First-principles data

When the gas-phase dissociative electron attachment e⁻ + Hdmae → CH2NMe2⁻ + CH2OH (parent molecule: 2-dimethylaminoethanol) is calculated with ωB97M-V//ωB97X-D3(BJ) (remark: not checked against measurements), the thermochemical threshold at 0 K is 3.67 eV.

When the gas-phase EI fragmentation pathway Si3Cl8 + e⁻ → SiCl3SiCl2SiCl2 + Cl⁺ + 2e⁻ (parent molecule: octachlorotrisilane) is calculated with B2GP-PLYP-D3(BJ)//ωB97X-D3(BJ) (remark: not checked against measurements), the thermochemical threshold at 0 K is 17.38 eV.

We ran ωB97M-V//ωB97X-D3(BJ) on the gas-phase dissociative electron attachment e⁻ + WCl3Br2 → WCl2Br2 + Cl⁻ (remark: not checked against measurements) and found that its thermochemical threshold at 0 K is -0.99 eV.

We ran B2GP-PLYP-D3(BJ)//ωB97X-D3(BJ) on the gas-phase dissociative ionization e⁻ + SiF(NMe2) → Si(NMe2)⁺ + F + 2 e⁻ (remark: not checked against measurements) and found that its thermochemical threshold at 0 K is 12.62 eV.